When orthorhombic ordered CaBr0.5Cl1.5 (space group #31) is calculated with r²SCAN+rVV10, the volume is 23 Å³ per atom.
When monoclinic Tl2CrTiCl6 (thallium chromium titanium chloride) (space group #12) is calculated with DFT (r2SCAN), the magnetic moment is 0.6 μB per atom.
When tetragonal ScCo2Si2 (scandium cobalt silicide) (space group #139) is calculated with DFT (r2SCAN), the shear modulus is 105.5 GPa and the Young's modulus is 263 GPa.
In experiments on ReO3 (D0_9, Pm-3m), the density is 7.38 g/cm³. We ran DFT-PBEsol on orthorhombic ReO3 (rhenium oxide) (space group #47) and found that its density is 7.06 g/cm³ and its states at Fermi level is 0.27 per eV per atom.
We ran DFT-PBE on trigonal ZrBr2 (zirconium bromide) (space group #164) and found that its magnetic moment is 0.0 μB per atom.
We ran r²SCAN+U on monoclinic FeCl2F (space group #5) and found that its volume is 19 Å³ per atom.
Measurements on BiTeBr (P3m1) find a smallest direct gap of 0.59 eV (absorption edge). We ran hybrid DFT (HSE06) on orthorhombic BiTeBr (space group #62) and found that its theoretical least direct gap is 1.81 eV.
We ran hybrid DFT (HSE06) on Na2CdO2 (space group Pbcn) and found that its band gap by HSE06 is 2.39 eV.
When Co2Be (space group I4/mcm) is calculated with DFT-PBE, the magnetic moment is 0.9 μB per atom.
When tetragonal Tl3Mg2F7 (thallium magnesium fluoride) (space group #139) is calculated with DFT (r2SCAN), the theoretical band gap is 4.0 eV.
We ran DFT (r2SCAN) on cubic V6IrSb (vanadium iridium antimonide) (space group #200) and found that its theoretical band gap is 0.0 eV.
We ran the RPA on formation and cohesion (on PBEsol's orbitals) on Na4Si5N8 (space group C2) and found that its formation energy by the RPA is -0.95 eV per atom and its cohesive energy by the RPA is 4.73 eV per atom.
We ran DD-RSH-CAM with spin-orbit coupling on Cs2GeXeF6 (space group I4/mmm) and found that its theoretical excess of the least direct gap over the band gap by DD-RSH-CAM is 0.02 eV.
We ran r²SCAN+U+rVV10 on Co(OH)F (space group Pnma) and found that its largest atomic moment is 2.62 μB, its magnetisation is 0.00 T and its lead of parallel spins over the best other order is -8 meV per magnetic atom.
We ran r²SCANh on Ba2LaBiO6 (space group C2/m) and found that its formation energy is -2.6 eV per atom.
When monoclinic Mn2NaAsS (space group #10) is calculated with DFT (r2SCAN), the magnetic moment is 0.0 μB per atom.